[r2SCAN+rVV10] rubidium silver tungsten oxide (Rb7Ag3W2O8) (Cm): total magnetic moment per atom = 0.00 μ_B/atom
[r²SCAN] Ti3C2 (Immm): total magnetic moment per atom = 0.00 μ_B/atom
[r²SCAN] GaSbO3 (Pc): V/N = 14.4 Å^3/atom
[PBEsol] LiMgPS4 (I-4): highest longitudinal piezoelectric stress constant = 0.19 C/m2, maximum longitudinal piezoelectric coefficient d_33 = 10.0 pC/N, highest longitudinal piezoelectric g constant = 145.0 mV m/N, maximum shear-mode piezoelectric charge coefficient = 44.6 pC/N, d_h = 0.0 pC/N, max. k_t² = 1.3 %
[r²SCAN] thallium silver telluride (TlAgTe) (F-43m): high-frequency dielectric constant = 19.02, lowest optical phonon frequency ω_opt(Γ) = 61 cm⁻¹, ω_max(Γ) with LO–TO splitting = 94 cm⁻¹, average frequency ω_avg of the polar lattice vibrations = 61 cm⁻¹
[r²SCAN] Sr2Mg2Hg intermetallic (Immm): solar absorptance of a flat surface = 32 %, Q_LSP (−ε′/ε″) at 350 nm = 0.89, spectral reflectance at 350 nm = 55 %, daylight transmittance at a film thickness of 10 nm = 41 %, 350 nm reflectivity contrast between light polarizations = 23 points, second-largest principal plasma energy ħω_p as a fraction of the largest = 0.83
[r²SCAN] YNbCo2Ge2Si2 (Immm), wavelength: 633, thickness: 10: plasma energy (minimum over polarisation directions) = 2.37 eV, spectral reflectance at 633 nm = 48 %, Q_LSP (−ε′/ε″) at 633 nm = 0.00, L* value = 74, redness (a*) = 1, b* component in CIE L*a*b* color space = 1
[PBE] Li2Mg2In intermetallic (R-3m), wavelength: 250, thickness: 10: plasma energy (minimum over polarisation directions) = 4.58 eV, spectral reflectance at 250 nm = 79 %, Q_LSP (−ε′/ε″) at 250 nm = 3.22, L* value = 90, redness (a*) = -2, b* component in CIE L*a*b* color space = -2
[r2SCAN+rVV10] ordered Sc0.5Ga0.5N (Pmc21): max. k_t² = 21.3 %, maximum longitudinal piezoelectric coefficient d_33 = 37.0 pC/N, highest longitudinal piezoelectric stress constant = 2.43 C/m2, highest longitudinal piezoelectric g constant = 156.6 mV m/N, d_h = 9.8 pC/N, maximum shear-mode piezoelectric charge coefficient = 43.6 pC/N
[r²SCAN] lithium yttrium nitride (Li3YN2) (P-3m1): optical dielectric constant calculated with r2SCAN = 6.10
[r²SCAN] calcium zirconium nitride (CaZrN2) (I41/amd): total magnetic moment per atom = 0.00 μ_B/atom
[r²SCAN] sodium strontium tantalum oxide (Na2SrTa2O7) (I4/mmm): energy separation between the highest and second-highest valence bands at the VBM k-point = 0.08 eV, minimum energy separation to the next conduction band for states near the CBM = 0.09 eV, minimum energy spacing between the highest and second-highest valence bands near the band edge = 0.00 eV
[r2SCAN+rVV10] ZrBr4 (P2/c): mass per unit volume = 4.25 g cm⁻³, energy relative to competing phases = -174 meV atom⁻¹, E_coh = 3.96 eV/atom [expt.: ZrBr4 (Pa-3): cohesive energy = 3.75 eV per atom (heats of formation); ZrBr4 (cubic, Pa-3): density = 3.98 g/cm³ (298 K)]
[G0W0@r2SCAN (with r2SCAN's spin-orbit coupling added)] Cs2RbSbO3 (P213): computed min. direct gap (G0W0, incl. SOC) = 5.33 eV, lowest direct bandgap relative to the fundamental bandgap (one-shot GW with spin-orbit interaction) = 0.01 eV
[PBEsol with the coupling to phonons] barium palladium silicide (BaPdSi) (P213): Sommerfeld coefficient = 1.91 mJ/(mol K²)
[r²SCAN] potassium aluminum oxide (KAlO2) (Pbca): total magnetic moment per atom = 0.00 μ_B/atom
[r2SCAN+rVV10 with independent particles and HSE06's gap, at 589 nm] mercury cadmium bromide (HgCd2Br6) (C222): birefringence Δn at 589 nm for a photon energy below the direct gap = 0.044, refractive index at 589 nm (for photon energies below the direct gap) = 2.04
[PBEsol] Ni2CuAgSn4 intermetallic (P-3m1): electron-phonon resistivity at 300 K along the direction of highest conductivity = 6.75 μΩ cm, maximum-to-minimum directional resistivity ratio = 2.55, ρ_ph(77 K) from Ziman's resistivity formula = 1.58 μΩ cm, phonon-limited TCR at 300 K = 0.35 % per K, Drude transport lifetime τ_tr at T = 300 K = 14.2 fs, Drude plasma frequency ω_p from PBEsol = 6.38 eV
[a calculation of effective masses (r2SCAN on HSE06's structure, without spin-orbit coupling)] Cd2ZnTeO6 (R3): average hole effective mass = 4.90 m_0, DOS effective mass of electrons m_de = 0.23 m_0, smallest principal value of the conduction-band effective mass tensor = 0.23 m_0, maximum directional electron effective mass = 0.24 m_0, vertical energy gap from the conduction band edge to the next band up = 4.29 eV, DOS effective mass m_d* for holes = 8.19 m_0
[r2SCAN+rVV10] calcium gallium iodide (CaGa2I4) (Cmmm): V/N = 38.0 Å^3/atom
[r2SCAN's bands fitted to HSE06's (with spin-orbit coupling)] thorium antimonide (Th3Sb4) (I-43d), temperature: 600, bands: hse06, carriers: electrons, doping: 19: electronic band gap used (HSE06 hybrid functional, spin-orbit effects included) = 0.06 eV
[r2SCAN+rVV10] Tl2SnSb2S6 (P-3): lowest optical phonon frequency ω_opt(Γ) = 32 cm⁻¹, ω_max(Γ) with LO–TO splitting = 364 cm⁻¹, average frequency ω_avg of the polar lattice vibrations = 59 cm⁻¹
[PBEsol] Ba2Rh3Pd intermetallic (R-3m), wavelength: 633, thickness: 10: spectrally averaged (700–1350 nm) volume-normalised absorption of a small nanosphere in water = 5.2 μm² per μm³, average interband ε_2 from 800 to 2500 nm = 41.3
[r²SCAN] calcium titanium nitride (CaTiN2) (P4/nmm): DOS effective mass of electrons m_de = 1.13 m_0, smallest principal value of the conduction-band effective mass tensor = 0.23 m_0, vertical energy gap from the conduction band edge to the next band up = 1.80 eV, DOS effective mass m_d* for holes = 1.23 m_0, m_h* along the lightest direction = 0.43 m_0, largest principal effective mass of holes = 1.70 m_0